* Ta2Al2Cu3CaO12 (Pn-3): r2SCAN magnetic moment 0.00 μB/atom
* InCd8Cu15Si8Te8S24 (0 0 1) (P1): r2SCAN surface energy 0.37 J/m2